Simulation summary

DFT (r2SCAN) gives CaPd5Bi2 (I4/mmm) a Fermi-level density of states of 0.45 per eV per atom.
DFT (r2SCAN) gives Cr₃IrN (Pm3̄m, cubic) a Fermi-level density of states of 0.59 per eV per atom.
r²SCAN+rVV10 predicts that Cu2ZnTe3 (Cc) has a Fermi-level density of states of 0.62 per eV per atom.
DFT (r2SCAN) gives AsNb₂Pd₈ (Immm, orthorhombic) a Fermi-level density of states of 0.47 per eV per atom.
DFT (r2SCAN) predicts that Ag₅AuIn₂ (Pbam, orthorhombic) has a Fermi-level density of states of 0.27 per eV per atom.
DFT (r2SCAN) predicts that PdPu₂S₄Tl (Cmcm, orthorhombic) has a Fermi-level density of states of 0.66 per eV per atom.
DFT (r2SCAN) gives Au₄Mg₂YZn (R3̄m, rhombohedral) a Fermi-level density of states of 0.41 per eV per atom.
r²SCAN+rVV10 gives AgGa2Se4 (P-42m) a Fermi-level density of states of 0.48 per eV per atom.